Within HSE06, Ga₄AlBN₆ (R3) (pressure: 6 GPa) (remark: without LO-TO splitting) is found to have a top zone-centre optical mode of 833 cm^-1.
Within evGW@r2SCAN, Sc₂AlN₃ (Immm) (pressure: 10 GPa) is found to have a computed Eg^dir of 3.136 eV.